Simulation summary

Task: estimate the PET-MAD-S 1.6 (machine-learned potential) result for Cs2CdZnF6 (space group Fm-3m) (remark: without LO-TO splitting).
Answer: ω_max(Γ) 455 cm-1

Q: What does DFT-r2SCAN give for AuCu5Co4Hf6 (space group Amm2, no. 38) (under 16 GPa pressure)?
A: The V/N is 14 Å^3/atom.

Task: estimate the PET-OMat-S (machine-learned potential) result for Zr4Ni5Pt3Sn4 (space group P-43m).
Answer: enthalpy of formation -0.6 eV per atom

Task: estimate the DFT (LDA) result for HgGe2SnTe4 (space group Cmmm, no. 65) (remark: doubtful: it includes the strain energy of another functional's geometry).
Answer: enthalpy of formation -0.1 eV per atom

Task: estimate the DFT-r2SCAN result for CdCu2SiSe3Te (space group Cm, no. 8).
Answer: computed band gap 0.7 eV

Task: estimate the MS-PBEl result for L12 Rh3V (+1.6% equibiaxial strain in (001), other strain components zero).
Answer: avg. Fermi velocity vF 4.956 10⁵ m/s, elastic strain energy 13.36 meV atom⁻¹ and mean in-plane stress σ∥ (positive = tensile) 9.611 GPa

Task: estimate the DFT-PBEsol result for Sr4N2FI (space group R-3m, no. 166).
Answer: V/N 22 Å^3/atom

Task: estimate the DFT-r2SCAN result for Ag2InYBa2S2Se4 (space group C2/m, no. 12) (ε_[100] = +1.5%, uniaxial).
Answer: V/N 26 Å^3/atom

Q: What does DFT-r2SCAN give for Rh4Co (space group I4/m, no. 87) (lattice parameters set to IrRh4 values)?
A: The transverse sound velocity vt of the polycrystalline aggregate is 2.990 km s⁻¹ and the θD from elastic constants is 413.2 K.

Q: What does DFT-r2SCAN give for Al5CuAg4 (space group P4/mmm, no. 123) (lattice parameters set to Rh4CuAl5 values)?
A: The computed band gap is 0.0 eV.

Q: What does LDA (VWN) give for C11b PdTi2 (+2.25% shear deformation between [100] and [001])?
A: The density of states N(E) averaged over approximately EF ± 0.2 eV is 0.658 states/eV per atom and the avg. Fermi velocity vF is 4.044 10⁵ m/s.

Task: estimate the DFT-r2SCAN result for cubic Hf3N4 (space group I-43d, no. 220) (ε_[111] = -1.2%, uniaxial).
Answer: mh* (harmonic average over directions) 0.541 m₀, elastic strain energy 1.401 meV atom⁻¹ and applied uniaxial stress (σ > 0 for tension) -3.541 GPa

Task: estimate the DFT-r2SCAN result for Al2CaP2 (space group R-3m, no. 166) (lattice parameters set to CaAl2As2 values).
Answer: computed minimum direct band gap 1.555 eV

Task: estimate the DFT-HSE06 result for Al2GaBN4 (space group P2/m, no. 10).
Answer: V/N 8 Å^3/atom

Task: estimate the PET-OMAD-S (machine-learned potential) result for GaIrNbLi (space group F-43m, no. 216).
Answer: softest optical mode frequency at q = 0 (negative if unstable) 170.4 cm-1

Q: What does DSH give for SnMnAgTlBr6 (space group R3, no. 146)?
A: The computed band gap is 3.7 eV.